the ZnS/Mg₀.₆₈₇₅Hg₀.₃₁₂₅S heterojunction on Zn₀.₃₁₂₅Mg₀.₆₈₇₅S(001) was studied in HSE06 + SOC, where its CBM of Mg0.6875Hg0.3125S relative to ZnS equals -0.774 eV, its VBM of ZnS relative to Mg0.6875Hg0.3125S equals 0.218 eV, its calculated energy gap of ZnS equals 3.107 eV and its calculated energy gap of Mg0.6875Hg0.3125S equals 2.551 eV.

the ZnTe₀.₄₃₇₅Se₀.₅₆₂₅/Zn₀.₀₆₂₅Cd₀.₉₃₇₅S₀.₈₁₂₅Se₀.₁₈₇₅ heterojunction on InP(001) was studied in HSE06 + SOC, where its CBM of Zn0.0625Cd0.9375S0.8125Se0.1875 relative to ZnTe0.4375Se0.5625 equals -0.845 eV, its VBM of ZnTe0.4375Se0.5625 relative to Zn0.0625Cd0.9375S0.8125Se0.1875 equals 0.926 eV, its calculated energy gap of ZnTe0.4375Se0.5625 equals 1.885 eV and its calculated energy gap of Zn₀.₀₆₂₅Cd₀.₉₃₇₅S₀.₈₁₂₅Se₀.₁₈₇₅ equals 1.966 eV.

the Hg₀.₁₈₇₅Zn₀.₈₁₂₅S₀.₅₆₂₅Se₀.₄₃₇₅/Zn₀.₅Mg₀.₅S₀.₇₅Se₀.₁₈₇₅Te₀.₀₆₂₅ heterojunction on Zn₀.₆₂₅Cd₀.₃₇₅S(110) was studied in HSE06 + SOC, where its CBM of Zn₀.₅Mg₀.₅S₀.₇₅Se₀.₁₈₇₅Te₀.₀₆₂₅ relative to Hg₀.₁₈₇₅Zn₀.₈₁₂₅S₀.₅₆₂₅Se₀.₄₃₇₅ equals 0.744 eV, its VBM of Hg₀.₁₈₇₅Zn₀.₈₁₂₅S₀.₅₆₂₅Se₀.₄₃₇₅ relative to Zn₀.₅Mg₀.₅S₀.₇₅Se₀.₁₈₇₅Te₀.₀₆₂₅ equals 0.267 eV, its calculated energy gap of Hg₀.₁₈₇₅Zn₀.₈₁₂₅S₀.₅₆₂₅Se₀.₄₃₇₅ equals 2.107 eV and its calculated energy gap of Zn₀.₅Mg₀.₅S₀.₇₅Se₀.₁₈₇₅Te₀.₀₆₂₅ equals 3.117 eV.

the Al₀.₈₁₂₅In₀.₁₈₇₅N/GaN heterojunction on GaN(0001) was studied in HSE06 + SOC, where its CBM of GaN relative to Al0.8125In0.1875N equals -0.311 eV, its calculated energy gap of Al0.8125In0.1875N equals 3.668 eV and its calculated energy gap of GaN equals 3.223 eV.

Within a dielectric-dependent hybrid + SOC, the BiAlO₃/Bi₀.₅La₀.₅AlO₃ heterojunction on BiAlO₃(001) (remark: this method failed a lab check: barrier for electrons) is found to have a CBM of Bi0.5La0.5AlO3 relative to BiAlO3 of 0.637 eV.

Within HSE06 + SOC, the Ga₀.₇₅Al₀.₂₅N/Ga₀.₃₇₅Al₀.₆₂₅N heterojunction on GaN(0001) is found to have a CBM of Ga0.375Al0.625N relative to Ga0.75Al0.25N of 0.454 eV, a calculated energy gap of Ga0.75Al0.25N of 3.683 eV and a calculated energy gap of Ga0.375Al0.625N of 4.310 eV.

the Ga₀.₃₇₅Al₀.₆₂₅P/Ga₀.₅Al₀.₅P heterojunction on GaP(110) was studied in HSE06 + SOC, where its CBM of Ga0.5Al0.5P relative to Ga0.375Al0.625P equals 0.066 eV, its VBM of Ga0.375Al0.625P relative to Ga0.5Al0.5P equals -0.065 eV, its calculated energy gap of Ga0.375Al0.625P equals 2.199 eV and its calculated energy gap of Ga0.5Al0.5P equals 2.200 eV.

the Ga₀.₅Al₀.₅Sb/GaSb heterojunction on In₀.₁₂₅Ga₀.₈₇₅Sb(110) was studied in HSE06 + SOC, where its CBM of GaSb relative to Ga0.5Al0.5Sb equals -0.441 eV, its VBM of Ga0.5Al0.5Sb relative to GaSb equals -0.243 eV, its calculated energy gap of Ga0.5Al0.5Sb equals 1.135 eV and its calculated energy gap of GaSb equals 0.451 eV.